YAgCl4 (P2/m) by r2SCAN+rVV10 → ⟨V_Bader⟩(Ag) 19.8 Å3, ⟨V_Bader⟩(Y) 13.9 Å3, ⟨V_Bader⟩(Cl) 30.8 Å3
ScNi6Ge4 (P-6m2) by r²SCAN → principal EFG component V_zz at the Sc site -2.08 ×10²¹ V/m², asymmetry parameter η of the Sc EFG tensor 0.00, absolute value of the nuclear quadrupole coupling constant of scandium 11.0 MHz, maximum scandium nuclear quadrupole resonance (NQR) frequency 2.37 MHz
hexagonal Sc2Ru12P7 (scandium ruthenium phosphide) (P-6, No. 174) by r²SCAN → n(Sc 3d) per atom summed over filled states 1.8, DOS-weighted average of E − E_F over occupied Sc 3d states -2.15 eV, n(Ru 4d) per atom summed over filled states 7.3, DOS-weighted average of E − E_F over occupied Ru 4d states -2.79 eV, n(P 3p) per atom summed over filled states 3.4, DOS-weighted average of E − E_F over occupied P 3p states -5.29 eV
Ru2ZrAl (P4/mmm) by r²SCAN → unscreened free-electron (Drude) plasma energy 5.31 eV, minimum unscreened plasma energy over polarizations 4.81 eV, lowest bulk plasmon energy 15.81 eV, solar absorptance of an opaque sample 49 %, visible light transmittance of a 10 nm film 27 %, width of the hyperbolic region 0.00 eV
hexagonal Ca-Al compound CaAl5 (P6/mmm, No. 191) by r²SCAN (remark: metallic, and in good metals electrons carry most of the heat) → Pugh's ratio B/G 2.07, speed of longitudinal sound waves 6.68 km/s, speed of sound (transverse waves) 3.62 km/s, Debye-averaged speed of sound 4.04 km/s, Debye characteristic temperature 446 K, κ_min 1.1 W/(m·K)
tetragonal Ag3AlTe4 (silver aluminum telluride) (I-42m, No. 121) by r2SCAN+rVV10 → DOS at E_F 0.71 per eV per atom
trigonal Mn2PS6 (P-31m, No. 162) by r2SCAN+rVV10 → mean Bader effective charge Q_B of Mn 1.29 e, mean Bader effective charge Q_B of P 1.06 e, mean Bader effective charge Q_B of S -0.61 e
monoclinic Cu2Al2Te3S (C2, No. 5) by r2SCAN+rVV10 → modulus of rigidity 29.4 GPa, modulus of elasticity in tension 76.6 GPa, ν 0.30, D_calc 5.04 g cm⁻³, bulk modulus of elasticity 65.0 GPa, universal anisotropy factor A_U 0.75